Calculated properties

* rhombohedral GeBi2Te4 (space group R3m): rVV10 a 4.423 Å, c lattice constant 42.33 Å, density 6.955 g/cm3, mean distance to the closest neighbouring atom 3.075 Å [measured: GeBi2Te4 (hexagonal, R-3m): density = 7.54 g/cm³]